According to HSE06, monoclinic NaLiPdZnO4 in P2/m (remark: doubtful: it includes the strain energy of another functional's geometry) has an excess enthalpy over a mechanical mixture of P2/m Na2PdZnO4 and P2/m Li2PdZnO4 of 53.91 meV atom⁻¹.